At the r2SCAN+rVV10 level, a (2-1-15)-oriented surface of InGeS3 (P-31m, #162) (terminated by Ge0.5S1.5 (out of InGeS3) over InGe0.5S1.5 (out of InGeS3) and InGeS3) shows an outer atoms move out from slab middle (Ge) of -1.01 Å.
At the DFT-r2SCAN level, a (0 1 0)-oriented surface of HgCs (P-1, #2) (terminated by Cs over Hg) shows an outer atoms move out from slab middle (Cs) of 0.01 Å.
According to DFT-r2SCAN, a (0 0 1)-oriented surface of samarium oxychloride (P4/nmm, #129) (terminated by Cl over Sm) has an outer atoms move out from slab middle (Cl) of 0.08 Å.
At the r2SCAN+rVV10 level, the (10-1) surface of C3H4KN7O (P21) (ending in half a plane of H over CN2) shows an outer atoms move out from slab middle (H) of -0.03 Å.
According to DFT-r2SCAN, a (2 0 1)-oriented surface of Mg2CuO3 (C2/m, #12) (terminated by O over CuMg2O) has an outer atoms move out from slab middle (O) of 0.04 Å.
At the DFT-r2SCAN level, a (0 1 0)-oriented surface of TiGeO4 (Cmmm, #65) (terminated by O over TiGeO2) shows an outer atoms move out from slab middle (O) of 0.08 Å.
According to DFT-r2SCAN, the (010) surface of LuWO4Cl (P-1) (ending in Cl over O) has an outer atoms move out from slab middle (Cl) of 0.19 Å.
According to DFT-r2SCAN, a (11-20)-oriented surface of Sn6SiO8 (P63mc, #186) (terminated by 2 Sn over O) has an outer atoms move out from slab middle (Sn) of -0.10 Å.